First-principles data

Crystal & Case & Method & Remark & Energetically favoured charge state with E_F at the top of the In0.5Ga0.5As valence band [e] & Stable charge q at the In0.5Ga0.5As conduction-band edge Fermi level position [e] \\
\hline
an O vacancy near the interface of Al2O3 on In0.5Ga0.5As(110) & 2.5 Å into the amorphous Al2O3 from interface 2, the lower (110) face of In0.5Ga0.5As against Al2O3, at a site bonded to 3 Al & HSE06 & one site in one model; shallow levels aren't counted; includes a wider rearrangement of the stack; a lower structure may be missing & 2 & 0.00 \\